First-principles data

1. SiO2 [#19], Mg replacing Si (Mg_Si) (site 2 of 2), 1-in-16 replacement: PET-OMat-S (machine-learned potential) substitution energy 6.16 eV
2. ordered Mg0.5Hg0.5SiAs2 [#82], Ga replacing Si (Ga_Si) (site 2 of 2), 1-in-16 replacement: PBEsol+D3(BJ) (remark: doubtful: it includes the strain energy of another functional's geometry) substitution energy 0.39 eV
3. W2B [I4/mcm], Bi substituting for W, 1 in 16: optB88-vdW (remark: doubtful: it includes the strain energy of another functional's geometry) substitution energy 6.09 eV
4. magnesium vanadium oxide Mg3V2O8 [#64], Ge replacing vanadium (Ge_V), 1-in-4 replacement: r2SCAN+D3(BJ) substitution energy 4.98 eV
5. ordered Sn0.5Ge0.5S0.375Se0.625 [#6], Cl replacing Se (Cl_Se) (site 4 of 5), 1-in-10 replacement: r2SCAN+rVV10 substitution energy 0.09 eV
6. 1T-TaS2 [P-3m1], Pt substituting for Ta, 1 in 9: vdW-DF3-opt2 (remark: doubtful: it includes the strain energy of another functional's geometry) substitution energy 2.94 eV
7. In7P6As [#160], Pb replacing In (Pb_In) (site 2 of 7), 1-in-21 replacement: PET-OMat-S (machine-learned potential) substitution energy 1.21 eV
8. Ca2AgAl7 [P-4m2], Cd substituting for Ag, 1 in 4: PBEsol substitution energy 0.28 eV